Calculated properties

tetragonal LaSn$_{2}$Pb (P4/mmm)
functional: revPBE
remark: doubtful: it includes the strain energy of another functional's geometry
energy of mixing from LaSn3 and LaPb3 in the Pm-3m structure: 7.060 meV/atom